DFT results

Crystal  Case  Method  Remark  Enthalpy relative to the separated reactants at 298 K [kJ mol⁻¹]
intermediate species in the vapor-phase ligand exchange of IrF6 with In(CH3)3 producing Ir(CH3)F5 and In(CH3)2F  quartet, whose only reacting bonds are the old Ir-F and the new In-F  r²SCAN-D4//ωB97X-D3(BJ)  not checked against measurements; strong spin-orbit coupling is left out  -161.0